{"formula": "CuNiAgHf", "sg": "No. 47", "xc": "PBEsol", "transverse speed of sound in a polycrystal [km/s]": 1.938, "elastic Debye temperature [K]": 265.4}